First-principles data

1. MoReS2Te2 (Pm), at 4 GPa: PBE+D3(BJ) theoretical electronic band gap 0.00 eV
2. Ta3VN4O4 (Cm), -1.5% uniaxial strain parallel to [010]: DFT (PBEsol) theoretical electronic band gap 1.18 eV
3. PbS (lead monosulfide), 2D slab, constrained to the PbSe lattice: HSE06 hybrid DFT theoretical electronic band gap 2.31 eV
4. ordered Ge0.125Sn0.875 (P-43m), +0.8% uniaxial strain parallel to [110]: DFT (PBEsol) theoretical electronic band gap 0.00 eV
5. NbNiAl2 (I-4m2), -1.5% (001) biaxial strain: r2SCAN meta-GGA theoretical electronic band gap 0.00 eV
6. beta-gallium sesquioxide (C2/m), +3% (001) biaxial strain: DFT (PBE) theoretical electronic band gap 1.51 eV; vs lab value: unstrained Ga2O3 (β, C2/m): band gap = 4.8 eV (298 K)
7. Cu2NiSn (Amm2), +2.4% uniaxial strain parallel to [010]: revTPSS theoretical electronic band gap 0.00 eV
8. PdNi3Ge2Si2 (Pm): DFT (PBEsol) theoretical electronic band gap 0.00 eV
9. wurtzite carborundum, starting from the wurtzite structure: PW91 theoretical electronic band gap 2.35 eV; vs lab value: band gap = 3.2 eV (2H)
10. alpha-caesium lead triiodide, at a pressure of 3 GPa: PW91 theoretical electronic band gap 0.94 eV
11. ordered Ta0.5Nb0.5Al3 (C2/m), +1.2% (001) biaxial strain: DFT (PBEsol) theoretical electronic band gap 0.00 eV
12. Ti5NbC3N3 (Cm), -2.4% uniaxial strain along [100], other dimensions held: DFT (PBEsol) theoretical electronic band gap 0.00 eV
13. NbOBrI, 2D slab, under an in-plane biaxial strain of +3%: HSE06@PBE theoretical electronic band gap 1.98 eV
14. CoNiGe2 (Pmn21), +1% biaxial strain in the (001) plane: DFT-LDA theoretical electronic band gap 0.00 eV
15. ordered In0.4Al0.6As (R3m): HSE03 theoretical electronic band gap 1.15 eV
16. BiTaO4 (bismuth orthotantalate) (Cmmm): DFT (PBEsol) theoretical electronic band gap 1.65 eV; vs lab value: BiTaO4 (phase not stated): band gap = 2.7 eV
17. Pb3Zr2TiO9 (Amm2): PBE0 theoretical electronic band gap 4.66 eV
18. Sr2ZrVO6 (P4/mmm), +1.5% (001) biaxial strain: WC theoretical electronic band gap 0.00 eV
19. InScMn2O6 (P-3m1): DFT-LDA theoretical electronic band gap 0.00 eV
20. Co2PtCu4 (R3m), -2.4% (0001) biaxial strain: DFT (PBEsol) theoretical electronic band gap 0.00 eV
21. SrPI (I4mm): DFT (PBEsol) theoretical electronic band gap 0.00 eV
22. GdYP2 (R-3m): DFT (PBEsol) theoretical electronic band gap 0.00 eV
23. La2YScO6 (Amm2): B3LYP theoretical electronic band gap 5.26 eV
24. B2NP (P3m1), +2% uniaxial strain along [0001]: PW91 theoretical electronic band gap 0.20 eV